Formula & Symmetry & System & Method & net spin magnetic moment per cell [μB] & Maximum local spin moment [μB] \\
\hline
Br5 Cd1 Cs3 & I4/mcm, No. 140 & Cd-site Ga, substituted fraction x = 1/4 & PBEsol+D3(BJ) & 1 & 0.310 \\